Ta2Ba2O7 in Cmcm, Cs dopant on a Ba site (12-fold site), 1 in 8; HSE06 hybrid DFT (remark: doubtful: it includes the strain energy of another functional's geometry); substitution energy: 6.8 eV
Sn4CaSe6(100) surface in Cmm2, 8.7 Å film; rMS-RPBEl (remark: doubtful: it includes the strain energy of another functional's geometry); surface energy: 0.1 J/m²
Ga2O3 in P63/mmc, neutral F interstitial defect, 40-atom cell; LMBJ; net spin moment of the cell: 1 μB; largest spin moment on one atom: 0.754 μB
AlOCl in Pca21, freestanding sheet, 2 layers; rMS-RPBEl; ionization potential: 8.2 eV